Calculated properties

Compound	Space group	System	Functional	Remark	Result
Ba2BiTaO6	R-3	point defect Ag_Ba, 1/6 substitution	RPBE	doubtful: the moment doesn't fit the electron count, so bands are partly filled on this k-mesh	M_tot per cell 0.550 μB; highest spin moment of any atom 0.046 μB
K2MoO4	Fd-3m	vanadium substituting for molybdenum, x_V = 12.5%	DFT (PBEsol)	-	M_tot per cell 1 μB; highest spin moment of any atom 0.207 μB
Zr3Ge3N8	R3	neutral point defect V_Ge, cell size N_atoms = 28	DFT (PBEsol)	-	M_tot per cell 2.001 μB; highest spin moment of any atom 0.328 μB
Li2MnSiO4	Fmm2	neutral point defect Si_Mn, cell size N_atoms = 32	DFT (PBEsol)	-	M_tot per cell 5 μB; highest spin moment of any atom 4.357 μB
α-PbO2-type SnO2	Pbcn	neutral Sn vacancy, 48-atom cell	r2SCAN meta-GGA	-	M_tot per cell 4 μB; highest spin moment of any atom 0.784 μB
BP	I-4m2	neutral point defect V_B, 32-atom simulation cell, +1.6% equibiaxial strain parallel to (001)	DFT-LDA	doubtful	M_tot per cell 0.000 μB; highest spin moment of any atom 0.000 μB
beta-Si3N4	-	point defect Ge_N (site 1 of 2), 1/16 substitution	DFT (PBE)	doubtful	M_tot per cell 0.346 μB; highest spin moment of any atom 0.086 μB
hexagonal LaCl3	-	neutral point defect V_Cl, cell size N_atoms = 24	r2SCAN meta-GGA	-	M_tot per cell 1 μB; highest spin moment of any atom 0.154 μB
In2Ga2AlP5	Cm	point defect Ti_In (site 1 of 2), 1/6 substitution	DFT (PBEsol)	-	M_tot per cell 0.995 μB; highest spin moment of any atom 0.650 μB
SrMg2Bi2	P-3m1	neutral point defect Mg_i, cell size N_atoms = 30	DFT (PBEsol)	doubtful: the moment doesn't fit the electron count, so bands are partly filled on this k-mesh	M_tot per cell 1.077 μB; highest spin moment of any atom 0.053 μB
W4SSe7	P3m1	point defect Fe_W (site 1 of 4), 1/12 substitution	PBE+D3(BJ)	doubtful	M_tot per cell 2 μB; highest spin moment of any atom 1.376 μB
H2Mg2SiO5	Cm	neutral point defect V_H (site 1 of 2), cell size N_atoms = 40	DFT-LDA	-	M_tot per cell 1 μB
CdZnSSe	P3m1	point defect In_Zn (site 3 of 3), 1/9 substitution	r2SCAN meta-GGA	doubtful: the moment doesn't fit the electron count, so bands are partly filled on this k-mesh	M_tot per cell 0.778 μB; highest spin moment of any atom 0.219 μB
Mg5Zn3O8	R3m	point defect F_O (site 3 of 8), x_F = 4.17%	DFT (PBEsol)	doubtful	M_tot per cell 0.303 μB; highest spin moment of any atom 0.013 μB
LiCl	Immm	point defect O_Cl, doped at 1 in 16, biaxially strained by +1.6% in the (110) plane	DFT (PBE)	-	M_tot per cell 1 μB; highest spin moment of any atom 0.918 μB
Sn3GeSi2N8	C2	point defect In_Si, 1/4 substitution	DFT (PBE)	doubtful	M_tot per cell 0.003 μB; highest spin moment of any atom 0.000 μB
Ge5Si3	R3m	point defect Mn_Si (site 1 of 3), 1/12 substitution	DFT (PBEsol)	doubtful: the moment doesn't fit the electron count, so bands are partly filled on this k-mesh	M_tot per cell 3.168 μB; highest spin moment of any atom 3.077 μB
WSe2	-	point defect Nb_W in a sheet, x_Nb = 25%	DFT-LDA	doubtful	M_tot per cell 0.319 μB; highest spin moment of any atom 0.052 μB
boron subarsenide (B6As)	-	point defect Se_As, 1/4 substitution	r2SCAN meta-GGA	doubtful	M_tot per cell 0.970 μB
GeSi2O6	C2	point defect Ga_Ge, 1/4 substitution	DFT (PBEsol)	-	M_tot per cell 1 μB; highest spin moment of any atom 0.128 μB
MgZnSi2N4	P2_1	point defect C_N (site 4 of 4), x_C = 6.25%	WC	-	M_tot per cell 1 μB; highest spin moment of any atom 0.338 μB
SnSiO4	P21	Cl substituting for O (site 3 of 8), 1 in 16	DFT (PBE)	doubtful	M_tot per cell 0.404 μB; highest spin moment of any atom 0.032 μB
Mg4CdSe5	Cm	neutral point defect V_Mg (site 3 of 4), cell size N_atoms = 30	PBE+D3(BJ)	-	M_tot per cell 1.979 μB; highest spin moment of any atom 0.413 μB
Li3N	P6/mmm	point defect Ni_Li (6-fold site), 1/24 substitution	DFT (PBE)	-	M_tot per cell 1.052 μB; highest spin moment of any atom 0.781 μB